DFT results

RuO4 (space group C2/c) / PBEsol0 / computed E_gap 4.2 eV
Sc2TeSe (space group Cm) / DFT-r2SCAN / computed E_gap 0.0 eV
Ni3Pd (space group I4/mmm) / HSE12s / computed E_gap 0.0 eV
PdAg (space group P21/m) / HISS / computed E_gap 0.0 eV